Computed values

clean AlN(10-10) surface, ordered monolayer of the carboxylic acid C13H26O2 (R-COOH → RCOO* + H*, R = dodecyl, H* on a surface anion), coverage 2.59 molecules nm⁻², 2 per surface cell by rev-vdW-DF2 → number of gauche bonds in the tails 1 per cell, mean number of bonds to the surface 2 per molecule, mean bond length from the molecule's O to the surface's Al 1.88 Å
gas-phase ligand-exchange reaction MoO2F2 + SiH(CH3)3 → MoH(O)2F + SiF(CH3)3 by ωB97X-D3(BJ) → reaction entropy at 298 K and 1 bar 8.1 J/(mol K), zero-point contribution to the reaction enthalpy -2.4 kJ/mol
elementary step Si(CH3)2(CHCH2)* → Si(CH3)(CHCH2)* + CH3* over Al/Cu-terminated CuAl2(101) (θ phase) by harmonic transition-state theory on optB88-vdW//rev-vdW-DF2 (remark: the same calculation in rev-vdW-DF2 missed its lab check on barriers; the surface itself rearranges) → log10 of the backward rate constant in s⁻¹ (300 °C, per site at unit coverages) 7.7
reaction NH3(a) + Br(a) → NH2(a) + HBr(a) on Al-terminated (110) D0₂₃-ZrAl3 by r²SCAN+rVV10//rev-vdW-DF2 (remark: the same calculation in rev-vdW-DF2 missed its lab check) → activation barrier from the separately adsorbed reactants 1.72 eV
amorphous 1:4:1 indium-gallium-zinc oxide, O atom (bonded to 2 In and 2 Zn; 2.73 Å from the defect) at interstitial H (charge -1; as H on metal; nearest metals In at 1.8 Å, Ga at 2.2 Å, Ga at 2.5 Å, Ga at 2.7 Å and In at 2.8 Å) by r²SCAN (remark: such values missed their lab check; a learned potential made the glass; usually not the lowest form at this charge; includes a lasting rearrangement of the glass) → quadrupole coupling C_Q of ¹⁷O 2.08 MHz, field-gradient asymmetry η 0.30
reaction Al(iPr-amd)* → Al* + iPr-amd* on Al-terminated NiAl(100), iPr-amd: N,N'-diisopropylacetamidinate by harmonic transition-state theory on rev-vdW-DF2 (remark: this method missed its lab check on barriers) → log10 of the forward rate constant in s⁻¹ (200 °C) 6.4, log10 of the forward rate constant in s⁻¹ (300 °C) 7.6, log10 of the forward rate constant in s⁻¹ (400 °C) 8.5, log10 of the backward rate constant in s⁻¹ (300 °C, per site at unit coverages) 1.1
SiO2(101) (α-cristobalite, single SiOH: 4.9 nm⁻²), O atom (in a molecule with no bond to the surface; bonded to C and Ni; one of 4 alike) of intact adsorbed Ni(acac)2, areal coverage of 0.61 per square nanometer by HSE06 ΔSCF on r²SCAN+rVV10 geometries (remark: not checked against measurements) → core-level O 1s binding-energy shift (relative to O bonded to C and Ni in gaseous Ni(acac)2) 0.85 eV
Zr substituting for one Si atom in the top layer of the Ni/Si-terminated NiSi(111) surface, lattice parameters b < a < c by BEEF-vdW on rescaled rev-vdW-DF2 geometries (remark: the same calculation in rev-vdW-DF2 missed its lab check on pure metals) → substitution energy (Zr taken from solid Zr, Si returned to solid Si) -0.23 eV, segregation energy (from the like site 4.9 Å deep, negative if this site is favored) -0.76 eV
monoclinic hafnium oxide [#14], Lu–W defect pair (Lu(Hf)–W(Hf)), charge -1, spin 1, about C1 symmetry, nucleus: Lu with 7 O at 2.15 to 2.35 Å, part of the defect, 3.3 Å from the atom with the most spin by HSE (remark: the isotropic part lacks core polarization) → principal ¹⁷⁵Lu hyperfine value (smallest in size) 10.4 MHz, principal ¹⁷⁵Lu hyperfine value (middle in size) 11.0 MHz, principal ¹⁷⁵Lu hyperfine value (largest in size) 12.5 MHz
the gas-phase ion-pair formation e⁻ + YH(OiPr)2 → YH(OiPr)⁺ + OiPr⁻ + e⁻ by ωB97M-V//ωB97X-D3(BJ) (remark: not checked against measurements) → thermochemical threshold energy at 0 K 8.90 eV
the gas-phase ligand exchange GeCl3CH3 + Al(CH3)3 → GeCl2(CH3)2 + Al(CH3)2Cl by PBE0-D3(BJ)//ωB97X-D3(BJ) (remark: not checked against measurements) → activation enthalpy at 298 K (from separated reactants, singlet path) 44.0 kJ/mol
zinc-blende SiGe [F-43m], interstitial vanadium (V, which isn't a vacancy), an ordered alloy, charge 0, spin 1/2, about C3v symmetry, nucleus: Si with 4 Ge at 2.39 to 2.48 Å and 1 V at 2.43 Å, 2.43 Å from the atom with the most spin, mean of 3 alike by PBEsol on HSE06 geometries (remark: the ground state is unsure; the isotropic part lacks core polarization) → isotropic ²⁹Si hyperfine coupling a 22.4 MHz, axial ²⁹Si hyperfine coupling b (A∥ = a + 2b) 0.17 MHz
hydroxylated anatase TiO2(001) with 4.7 terminal OH/nm², reaction O-Ti(OMe)3* + H2O → O-Ti(OH)(OMe)2* + MeOH (co-reactant's ligand exchange; following O-H* + Ti(OMe)4 → O-Ti(OMe)3* + MeOH; the grafted Ti is bonded to one O and one OH of the surface), 1.28 nm² supercell by r²SCAN+rVV10 (remark: the saddle covers only a later part of the step) → zero-point correction to the activation barrier (from the adsorbed state) -0.07 eV, zero-point correction to the transition-state energy (relative to the separated reactants) 0.05 eV
amorphous TaB2 with one Ta atom replaced by Au, mean across local environments, one per site by r²SCAN (remark: not checked against measurements; a learned potential made the glass) → substitution energy (against bulk Au and bulk Ta) 3.43 eV
SnCl4 + (CH3)2NNH2 → Sn(CH3N(CH3)NH)Cl3 + HCl (protonolysis, gas phase) by PBE0-D3(BJ)//ωB97X-D3(BJ) → reaction enthalpy at 298 K 59.8 kJ/mol
ordered Hf0.5Zr0.5O2 [#7], Ga–N defect pair (Ga(Hf)–N(O)), polar orthorhombic phase, Hf and Zr in alternate (001) planes, charge +1, spin 1/2, on the O site with 2 Hf and 1 Zr at a mean 2.11 Å, about C1 symmetry, nucleus: N with 1 O at 1.38 Å, 1 Ga at 1.92 Å and 1 Zr at 2.40 Å, part of the defect and with the most spin by r²SCAN on HSE06 geometries → quadrupole coupling eQVzz/h of ¹⁴N -5.32 MHz, net spin on the atom (in its Voronoi cell) 0.784 electrons
rupture of the Ti–O linkage of Ti(OSiH3)2(OH)–OSiH3 (a molecular model of titanium silicate) on reaction with H3PO4 in water, microsolvated by 3 extra waters, 1 mol/L etchant, metal binds the entering ligand first by PBE0-D3(BJ)/SMD//B3LYP-D4 (remark: this method missed its lab check; no saddle was found, so a constrained structure stands in for it; includes the metal's uptake of water; the metal may hold too few waters; forms with a further bridge, which can be much lower, were left out) → Gibbs energy of the third transition state relative to the separated reactants (Ti-O breaks, 25 °C) 15.0 kJ/mol
the reaction Ir(C2H4)2(acac)* → Ir(C2H4)(acac)* + C2H4* on Ir(111) precovered with 7.4 Si per nm², 1.61 nm² cell, acac: acetylacetonate by rev-vdW-DF2 (remark: this method missed its lab check on clean surfaces' barriers; the surface itself rearranges) → activation barrier from the adsorbed reactant 1.05 eV, energy of the transition state relative to the gas-phase reactant -2.09 eV
rutile SnO2 [P42/mnm], Al on Sn's site next to Al on Sn's site, in its lowest form at each charge by HSEsol (remark: the supercell may bias an open shell's anisotropy; not checked against measurements) → lowest principal value of the elastic dipole (positive if it expands the crystal) (charge 0) -25.0 eV, middle principal value of the elastic dipole (positive if it expands the crystal) (charge 0) -16.8 eV, highest principal value of the elastic dipole (positive if it expands the crystal) (charge 0) -15.9 eV
the gas-phase ligand exchange MoH2(EtCp)2 + SiH3N(CH3)2 → MoH(N(CH3)2)(EtCp)2 + SiH4 by transition-state theory with Eckart tunneling on PW6B95-D3(BJ)//ωB97X-D3(BJ) (remark: not checked against measurements; part of the path wasn't followed, so the barrier may be higher) → log10 of the rate constant in cm³ molecule⁻¹ s⁻¹ (100 °C, high-pressure limit) -46.1, log10 of the rate constant in cm³ molecule⁻¹ s⁻¹ (200 °C, high-pressure limit) -40.0, log10 of the rate constant in cm³ molecule⁻¹ s⁻¹ (300 °C, high-pressure limit) -36.0, log10 of the rate constant in cm³ molecule⁻¹ s⁻¹ (400 °C, high-pressure limit) -33.2
N vacancy with added H and F near the interface of Si3N4 on the polar faces of GaN, interface 1, GaN (0001) (Ga face)/amorphous Si3N4, d = 1.2 Å into the Si3N4 by TASK (remark: one site in one model; shallow levels aren't counted) → stable charge with the Fermi level at the VBM of GaN 3 e, stable charge with the Fermi level at the CBM of GaN 1 e
1T-HfS2 [P-3m1], Re on Hf's site by r²SCAN+rVV10 (remark: the spin is unsure) → local moment on the Re atom (charge +1, in its PAW sphere) 1.72 μB, local moment on the Re atom (charge 0, in its PAW sphere) 2.27 μB, local moment on the Re atom (charge -1, in its PAW sphere) 1.64 μB, local moment on the Re atom (charge -2, in its PAW sphere) 1.03 μB
a-Al2O3 on a-SiO2, O atom (bonded to 2 Si at 1.60 to 1.64 Å with an angle of 123°; 2.7 Å from the defect's centre; 2.3 Å into the amorphous SiO2 from the interface) at interstitial H (charge -1; 4.5 Å into the amorphous SiO2 from the interface) in a stack by HSE06 ΔSCF (remark: atoms' shifts narrowly missed their lab check; one small model of the interface) → core-level O 1s binding-energy shift (relative to the same atom without the defect) -0.91 eV
Tl atom dissolved interstitially in amorphous Al2O3, q = +1, mean over supercells by r²SCAN (remark: a learned potential made the glass) → Bader charge of Tl (at the transition state of migration) 0.66 e, net spin moment (at the transition state of migration) 0.0 μB, distance from Tl to its nearest atom (at the transition state of migration) 2.36 Å, strain energy of the glass (at the transition state of migration) 4.22 eV